First-principles data

According to HSE06, Li5BrI4 [I4/mmm] has a theoretical smallest direct gap of 5.289 eV.
According to HSE06, O$_{6}$PbRaS [P312, trigonal] (remark: without LO-TO splitting) has a highest zone-center phonon frequency of 740 cm-1.
According to r2SCAN, O$_{8}$Pb$_{2}$SiSn [P2/m, monoclinic] has a formation energy of -1.53 eV/atom.
At the PET-OMat-S (machine-learned potential) level, CdMg$_{2}$S$_{2}$Se$_{4}$Zn$_{3}$ [P1, triclinic] (-4.5% biaxial strain in the (100) plane) shows a volume of 23.0 Å³/atom.
According to PBEsol, NaICl2 [P63/mmc] has a volume of 31.9 Å³/atom.
At the revTPSS level, Hf$_{2}$N$_{2}$TiV [Pm, monoclinic] (remark: doubtful: it includes the strain energy of another functional's geometry) shows a formation energy of -1.18 eV/atom.
At the TASK level, BaLuO2Cl [P4mm] (on the lattice of BaLaO2Cl) shows a theoretical band gap of 5.19 eV.
At the TASK level, ordered In$_{0.8}$Ga$_{0.2}$N [I$\bar{4}$, tetragonal] shows a mean electron effective mass of 0.07 m_e.
At the PET-OMat-S (machine-learned potential) level, AuHfTi$_{2}$ [P4/mmm, tetragonal] shows a bulk modulus of 116 GPa.
According to r2SCAN+rVV10, Ir$_{2}$NiTa [I$\bar{4}$m2, tetragonal] (remark: doubtful: it includes the strain energy of another functional's geometry) has a formation energy of -0.45 eV/atom.
According to PBEsol+SOC, Cu$_{2}$Se$_{2}$Sr [I4/mmm, tetragonal] (on the lattice of SrCu2S2) has a theoretical band gap of 0.59 eV.
According to r2SCAN+rVV10, Au$_{3}$GaLa$_{2}$ [Pmm2, orthorhombic] has a theoretical band gap of 0.00 eV.
According to PBEsol, BBaFO$_{3}$Zn [P$\bar{6}$, hexagonal] (+3% biaxial strain in the (11-20) plane, other dimensions held) (remark: without LO-TO splitting) has a highest zone-center phonon frequency of 1206 cm-1.
According to PET-OMAD-S (machine-learned potential), Ca$_{2}$HgNP [P4/mmm, tetragonal] has a bulk modulus of 73 GPa.
According to r2SCAN-L, CaO$_{8}$W$_{2}$Zn [I$\bar{4}$, tetragonal] has a volume of 12.0 Å³/atom.
At the LDA level, NbNi$_{2}$Si$_{2}$ [I4/mmm, tetragonal] shows a volume of 12.4 Å³/atom.